DFT results

Task: estimate the optB88-vdW result for N substituting for C in gamma-MoC [P-6m2] (1 in 18).
Answer: electronic DOS in a window of about ±0.4 eV centered on the Fermi energy 0.206 states/eV per atom